| formula | symmetry | case | functional | remark | result |
|---|---|---|---|---|---|
| CdF2 (bulk) | Fm-3m | etch reaction CdF2(s) + CH3OH(g) → CdF(OCH3)(g) + HF(g) | r2SCAN+rVV10 | - | overall reaction energy per atom removed 3.70 eV |
| reaction HfBr4(gas) + 2 Si2H6(gas) ⟶ HfSi2(solid) + 2 SiBr2(gas) + 6 H2(gas) | - | - | RPBE//rev-vdW-DF2 | this method missed its lab check, putting depositions too far uphill | electronic reaction energy 3.42 eV; reaction free energy with each gas at 1 bar (200 °C) 0.46 eV; reaction free energy with each gas at 1 bar (300 °C) -0.10 eV; reaction free energy with each gas at 1 bar (400 °C) -0.65 eV |
| amorphous 2:1:3 indium-gallium-zinc oxide | - | In atom (bonded to 6 O; 3.74 Å from the defect) at interstitial H (charge -1; as a hydroxyl; nearest metals Ga at 2.3 Å, In at 2.7 Å, Zn at 2.7 Å, In at 2.9 Å and In at 3.0 Å) | DFT-r2SCAN | such values missed their lab check, which had only other elements; a learned potential made the glass; the structure isn't a minimum in HSE06; it may ionize in a larger cell; metals trap two of the electrons, and in HSE06 such forms are almost never as stable as charge +1 | quadrupole coupling C_Q of ¹¹⁵In 213 MHz; field-gradient asymmetry η 0.68 |
| free-standing Hf0.5Zr0.5O2 slab (parent phase: monoclinic P21/c, orientation: (001), cation layers: 6) | - | Hf and Zr in alternate planes, 2×1 cell, bare, doped with 2 Lu for Hf and 1 O vacancy per 53 Å² cell, dopants in the second cation layer at the face with the lower vacuum level before doping | r2SCAN+rVV10 | not checked against measurements | solution energy (taking up bixbyite Lu2O3 and giving off monoclinic HfO2) 0.485 eV per Lu; change on doping in the vacuum-level step (face with the higher vacuum level before doping minus face with the lower vacuum level before doping) -0.60 eV |
| luzonite Ga3AlAs4 | P-43m | Te on As's site, an ordered alloy, with the pure elements as reservoirs | DFT-HSE06 | not checked against measurements | formation energy with Fermi level in mid gap 0.43 eV; most stable charge with Fermi level in mid gap 1 e; formation energy with Fermi level at valence band top (charge +1) -0.40 eV |
| CuCl (110) | - | ligand transfer Cl* + Ga(CH3)3 → CH3* + GaCl(CH3)2, which hands CH3 to a top Cu atom (originally bonded to 3 Cl), 1.60 nm² cell | transition-state theory on r2SCAN+rVV10 | this method missed its lab check on barriers; a higher saddle may lie on the way; a lower path may exist; other bonds change too; the products lie above the transition state; the whole slab distorted, so it may not be the real surface | log10 of the rate constant of crossing the barrier in s⁻¹ (from the adsorbed state, 150 °C) 1.9; log10 of the rate constant of crossing the barrier in s⁻¹ (from the adsorbed state, 250 °C) 3.8; log10 of the rate constant of crossing the barrier in s⁻¹ (from the adsorbed state, 350 °C) 5.0 |
| indium zinc oxide (amorphous, 5 In per 1 Zn) | - | O atom (neighbours In at 2.08 Å (which has 6 O), In at 2.09 Å (5 O), In at 2.12 Å (6 O), In at 2.53 Å (7 O)), defect-free, quenched sample 6, 1 eV broadening, energy scale calibrated to ZnO's measured peak | r2SCAN with a full core hole | not checked against measurements; a learned potential made the glass | peak cross-section of the O K-edge absorption (1st of 2 peaks) 0.92 Mb; peak cross-section of the O K-edge absorption (2nd of 2 peaks) 0.81 Mb |
| bilayer of a-Hf0.5Zr0.5O2 on top of a-SiO2 | - | Zr atom (bonded to 5 O at 2.01 to 2.33 Å and 1 Hf at 3.63 Å; 1.9 Å from the defect's centre; 3.7 Å into the amorphous Hf0.5Zr0.5O2 from the interface) at an O vacancy (charge 0; 2.7 Å into the amorphous Hf0.5Zr0.5O2 from the interface) in a stack | r2SCAN ΔSCF on HSE06 geometries | atoms' shifts narrowly missed their lab check; one small model of the interface | core-level Zr 3d binding-energy shift (relative to the same atom without the defect) -1.14 eV |
| clean (0001) surface of β-Si3N4 | - | C atom (bonded to 3 H and N; C-N 1.49 Å; one of 6 alike) of intact adsorbed Ti(NMe2)4, coverage 0.67 per nm² | PBEsol ΔSCF on r2SCAN+rVV10 geometries | not checked against measurements; the surface is metastable, as it has a lower form; at best metastable, as a reacted form is lower | core-level C 1s binding-energy shift (relative to C bonded to 3 H and N in gaseous Ti(NMe2)4, a mean over 8 such atoms) 0.47 eV |
| fluorinated monoclinic ZrO2(-111), with 18.0 F per nm² | - | ligand transfer F* + Ga(CH3)3 → CH3* + GaF(CH3)2, which hands CH3 to a top Zr atom (originally bonded to 5 F and 3 O), 1.33 nm² cell | r2SCAN+rVV10 | not checked against measurements; the starting site has a lower form; the surface is metastable, as it has a lower form | energy of the most strongly bound state found (relative to the separated reactants) -1.04 eV; reaction energy (from the most strongly bound state found to the separated products) 2.01 eV |
| loss of CH2CHCH2 from adsorbed Ni(CH2CHCH2)2, giving Ni(CH2CHCH2)* and CH2CHCH2*, on Si-terminated NiSi2(111) already carrying 5.2 CH2CHCH2 per nm² | - | 1.15 nm² cell | r2SCAN+rVV10//rev-vdW-DF2 | the same calculation in rev-vdW-DF2 missed its lab check on clean surfaces' barriers; the layer has a lower arrangement that the search missed; the layer rearranges into a higher form than its reference, and a lower one may exist; the search may have missed a lower arrangement of the layer; any barrier to entering the layer is left out | energy of the transition state relative to the gas-phase reactant -0.02 eV |
| ordered Mg0.75Cd0.25Te | P-43m | Mg-site Ni (Ni_{Mg}), an ordered alloy | DD-RSH-CAM | this method missed its lab check on levels | zero phonon line (hole capture at charge -1) 3.19 eV; relaxation energy (hole capture at charge -1) 0.21 eV; mean phonon energy (hole capture at charge -1) 24 meV; lower bound on the Huang Rhys factor (hole capture at charge -1) 8.6; classical barrier to nonradiative capture (hole capture at charge -1) 10.69 eV; emission peak if radiative (hole capture at charge -1) 2.98 eV |
| bixbyite yttrium sesquioxide | - | Hf-Ge pair (Hf_{Y}–Ge_{Y}), charge -1, spin 1/2, on the Y site with 6 O at a mean 2.28 Å and the Y site with 6 O at a mean 2.28 Å, about C1 symmetry, nucleus: Y with 6 O at 2.20 to 2.35 Å, 3.42 Å from the atom with the most spin | r2SCAN on HSE06 geometries | the isotropic part lacks core polarization | isotropic ⁸⁹Y hyperfine coupling a -8.39 MHz; axial ⁸⁹Y hyperfine coupling b (A∥ = a + 2b) -1.83 MHz |
| amorphous 3:1:1 indium-gallium-zinc oxide | - | O atom (bonded to 4 In and 1 Zn; 2.60 Å from the defect) at an O vacancy holding one H (charge -1; as H on metal; the missing O was bonded to 2 In and 2 Zn; nearest metals Zn at 1.7 Å, Zn at 1.9 Å, In at 2.4 Å, Zn at 2.5 Å and Ga at 3.2 Å) | HSE06 on r2SCAN geometries | such values missed their lab check; a learned potential made the glass; it may ionize in a larger cell; metals trap two of the electrons, and in HSE06 such forms are almost never as stable as charge +1; includes a lasting rearrangement of the glass | quadrupole coupling C_Q of ¹⁷O -3.31 MHz |
| silicon (111) surface, fully fluorine-terminated with one F per top Si atom, after adsorbing 5.2 F per nm² | - | 1.15 nm² cell | r2SCAN+rVV10 | a rebuilt layer, which a real surface needn't reach | number of broken back bonds in the cell 7 |
| clean (100) surface of TiN | - | one impact of a neutral 5 eV H atom, incident along the normal, on a line that passes 1.08 Å from N at the top and 1.12 Å from Ti 0.2 Å below the top, slab at 0 K | r2SCAN molecular dynamics | not checked against measurements; one trajectory, not a mean; leaves out the loss to the electrons, which may be larger | number of the slab's bonds left broken 0.00 |
| NO adlayer on the Al/Ru-terminated RuAl(110) surface | - | 1.01 nm² cell | RPBE//rev-vdW-DF2 | not checked against measurements; lies above a mixture of thinner and denser layers in rev-vdW-DF2 | mean adsorption energy per adsorbate (negative if bound) (14.8 per nm²) -1.04 eV |
| amorphous In-Ga oxide (In:Ga = 1:2) | - | O atom (bonded to 2 In and 2 Ga at 1.93 to 2.32 Å) (the lower in coupling of 2 such), defect-free, quenched sample 4 | r2SCAN with semicore states | such values missed their lab check; a learned potential made the glass | quadrupole coupling C_Q of ¹⁷O 1.99 MHz |
| rutile TiO2 | P42/mnm | Ga on Ti's site next to interstitial H, charge 0, atom: O with 1 H at 0.98 Å, 1 Ga at 2.03 Å and 2 Ti at 2.13 to 2.14 Å, 1.0 Å from the defect | PBEsol ΔSCF on r2SCAN geometries | such values missed their lab check | core-level O 1s binding-energy shift (relative to the perfect crystal) 1.63 eV |
| W diffusion along the Σ7 (21-30)[0001] symmetric tilt grain boundary in hcp Ru | - | - | DFT-r2SCAN | this method missed its lab check | segregation energy from its most stable site in bulk Ru (negative if bound) -0.34 eV |
| a bilayer of ZrSSe (S-Zr-Se from the bottom) on SnS2 sliding from AbC AcB to AbC BaC stacking | - | sites lettered from the bottom, anions in capitals, strained to a common lattice | optB86b-vdW | not checked against measurements; sensitive to the choice of valence shells | interlayer binding energy (in AbC BaC stacking) 20.96 meV/Å²; sliding barrier (out of AbC BaC stacking) 23.01 meV per unit cell; sliding barrier per area (out of AbC BaC stacking) 1.953 meV/Å²; sliding barrier (out of AbC AcB stacking) 7.83 meV per unit cell; peak interlayer shear stress (out of AbC BaC stacking) 406 MPa |
| inward diffusion of Cl at the Al-terminated γ-TiAl(110) surface | - | indices of the four-atom cell, 1.5 Cl atoms/nm², from its most stable site on the surface to that up to 2.15 Å deep | r2SCAN+rVV10 + harmonic transition-state theory on rescaled rev-vdW-DF2 geometries and vibrations | not checked against measurements; the slab may have a lower magnetic state; the saddle leads to a state with a displaced host atom | log10 of the rate constant in s⁻¹ (200 °C) -34.3; log10 of the rate constant in s⁻¹ (300 °C) -26.3; log10 of the rate constant in s⁻¹ (400 °C) -20.6 |
| (V_O + 2H) defect near the interface of Al2O3 with the In0.5Ga0.5As(110) substrate | - | 0.3 Å into the amorphous Al2O3 from interface 1, the upper (110) face of In0.5Ga0.5As against Al2O3 | DFT-HSE06 | one site in one model; one charge is only metastable; the glass itself may hold the carrier; includes a wider rearrangement of the stack; this method missed its lab check | transition level above valence band of In0.5Ga0.5As (+2/0) 1.00 eV |
| MgO | Fm-3m | Ga on Mg's site next to Li on Mg's site, in its lowest form at each charge | DFT-HSE06 | the pair may not be bound; not checked against measurements | transition level above the valence band top at a hydrostatic volume change of -1.5% (0/-2) 6.247 eV; transition level above the valence band top at a hydrostatic volume change of +1.5% (0/-2) 5.961 eV; transition level above the valence band top at -2% biaxial strain in the (001) plane in the most favourable orientation (0/-2) 6.322 eV; transition level above the valence band top at +2% biaxial strain in the (001) plane in the most favourable orientation (0/-2) 5.824 eV; transition level above the valence band top at -1% strain under uniaxial stress along [110] in the most favourable orientation (0/-2) 6.130 eV; transition level above the valence band top at +1% strain under uniaxial stress along [110] in the most favourable orientation (0/-2) 5.991 eV |